First-principles data

Task: estimate the PBEsol ΔSCF on r2SCAN+rVV10 geometries result for a surface Co atom (bonded to 9 Co, and to Ta of the adsorbate; 0.1 Å below the adsorbate-free surface's top heavy atom) beside intact adsorbed TaCl5 on bare Co(0001) (coverage 1.19 per nm²) (remark: its lab check passed, but had no case like this; about the mean of a spin-split line).
Answer: core-level Co 2p3/2 binding-energy shift (relative to the substrate's own line) -0.01 eV